Calculated properties

B3LYP-D4/C-PCM run on BF2–OSi(OH)3 in aqueous solution, prior to attack on the bond marked by the dash finished: B-O distance (bond to the leaving group) = 1.337 Å
B3LYP-D4/C-PCM run on first transition state in the aqueous cleavage of the B-O bond of [B(OH)3-OSiH3]⁻ (a cluster model of borosilicate glass) by HF2⁻, 3 further explicit waters, etchant at 1 mol/L, dissociative path; at this point: B-O breaks and H transfer (remark: continuum solvation is poor at so high a charge) finished: B-O distance (bond to the leaving group) = 1.837 Å, magnitude of the imaginary frequency = 299 cm-1
B3LYP-D4/C-PCM run on third transition state in the aqueous cleavage of the B-O bond of B(OH)F-OSi(OH)3 (a cluster model of borosilicate glass) by HF, 3 further explicit waters, etchant at 1 mol/L, associative path; at this point: B-O breaks finished: B-O distance (bond to the leaving group) = 2.206 Å, magnitude of the imaginary frequency = 87 cm-1
B3LYP-D4/C-PCM run on third transition state in the aqueous cleavage of the B-O bond of BF2-OSi(OH)3 (a cluster model of borosilicate glass) by water (helped by H3PO4), 3 further explicit waters, etchant at 1 mol/L, associative path; at this point: B-O breaks finished: B-O distance (bond to the leaving group) = 2.193 Å, magnitude of the imaginary frequency = 73 cm-1
ωB97X-D3(BJ) run on protonolysis reaction BCl3(g) + HCOOH(g) → BCl2OCHO(g) + HCl(g) finished: B-O distance (new bond in the first product) = 1.36 Å, B-O Mayer bond order (new bond in the first product) = 1.36, Hirshfeld charge on the B in the first product = 0.23 e, H-Cl distance (new bond in the second product) = 1.28 Å, H-Cl Mayer bond order (new bond in the second product) = 0.99
B3LYP-D4/C-PCM run on first transition state in the aqueous cleavage of the B-O bond of B(OH)2-OSi(OH)3 (a cluster model of borosilicate glass) by water (helped by acetic acid), 3 further explicit waters, etchant at 1 mol/L, associative path; at this point: B-O forms finished: B-O distance (bond to the leaving group) = 1.414 Å, magnitude of the imaginary frequency = 210 cm-1, B-O distance (forming bond) = 1.997 Å, angle between the forming bond and the bond to the leaving group = 101 degrees
B3LYP-D4/C-PCM run on second transition state in the aqueous cleavage of the B-O bond of [B(OH)3-OSiH3]⁻ (a cluster model of borosilicate glass) by OH⁻, 3 further explicit waters, etchant at 1 mol/L, dissociative path; at this point: B-O forms (remark: continuum solvation is poor at so high a charge) finished: B-O distance (bond to the leaving group) = 3.501 Å, magnitude of the imaginary frequency = 222 cm-1, B-O distance (forming bond) = 2.233 Å, angle between the forming bond and the bond to the leaving group = 85 degrees
B3LYP-D4/C-PCM run on third transition state in the aqueous cleavage of the B-O bond of B(OH)F-OSi(OH)3 (a cluster model of borosilicate glass) by acid hydrolysis with H3O⁺, 3 further explicit waters, etchant at 1 mol/L, associative path; at this point: B-O breaks finished: B-O distance (bond to the leaving group) = 1.906 Å, magnitude of the imaginary frequency = 177 cm-1
B3LYP-D4/C-PCM run on second transition state in the aqueous cleavage of the B-O bond of B(OH)2-OSi(OH)3 (a cluster model of borosilicate glass) by H2O2 (keeping its O-O bond), 3 further explicit waters, etchant at 1 mol/L, associative path; at this point: H transfer finished: B-O distance (bond to the leaving group) = 1.552 Å, magnitude of the imaginary frequency = 594 cm-1
B3LYP-D4/C-PCM run on second intermediate in the aqueous cleavage of the B-O bond of B(OH)2-OPO(OH)2 (a cluster model of borophosphosilicate glass) by acid hydrolysis with H3O⁺, 3 further explicit waters, etchant at 1 mol/L, associative path; at this point: adduct finished: B-O distance (bond to the leaving group) = 1.542 Å
B3LYP-D4/C-PCM run on intermediate in the aqueous cleavage of the B-O bond of B(OH)2-OPO(OH)2 (a cluster model of borophosphosilicate glass) by HF, 3 further explicit waters, etchant at 1 mol/L, associative path; at this point: adduct finished: B-O distance (bond to the leaving group) = 1.499 Å, B-F distance (new bond) = 1.419 Å, angle between the new bond and the bond to the leaving group = 106 degrees
B3LYP-D4/C-PCM run on intermediate in the aqueous cleavage of the B-O bond of [BF(OH)2-OH]⁻ by HF, 3 further explicit waters, etchant at 1 mol/L, dissociative path; at this point: with the bond broken and nothing in its place finished: B-O distance (bond to the leaving group) = 5.660 Å
B3LYP-D4/C-PCM run on first intermediate in the aqueous cleavage of the B-O bond of B(OH)2-OSi(OH)3 (a cluster model of borosilicate glass) by H2SO4, 3 further explicit waters, etchant at 1 mol/L, its parts already together, associative path; at this point: adduct finished: B-O distance (bond to the leaving group) = 1.404 Å
ωB97X-D3(BJ) run on gaseous B(OiPr)⁺, doublet, cation of: isopropoxoboron finished: B-O distance = 1.210 Å
B3LYP-D4/C-PCM run on first transition state in the aqueous cleavage of the B-O bond of B(OH)2-OSi(OH)3 (a cluster model of borosilicate glass) by NH2O⁻, 3 further explicit waters, etchant at 1 mol/L, associative path; at this point: B-O forms finished: B-O distance (bond to the leaving group) = 1.390 Å, magnitude of the imaginary frequency = 157 cm-1, B-O distance (forming bond) = 2.171 Å, angle between the forming bond and the bond to the leaving group = 100 degrees
B3LYP-D4/C-PCM run on the second intermediate in the aqueous cleavage of the B-O bond of B(OH)2-OB(OH)2 (a cluster model of B2O3) by HF with H3O⁺, 3 further explicit waters, etchant at 1 mol/L, its parts already together, associative path; at this point: adduct finished: B-O distance (bond to the leaving group) = 1.556 Å, B-F distance (new bond) = 1.423 Å, angle between the new bond and the bond to the leaving group = 105 degrees